First-principles data

We ran DFT (PBEsol) on Pt5Ru (C2/m, monoclinic) (at 16 GPa) and found that its elastic Debye temperature is 345.3 K.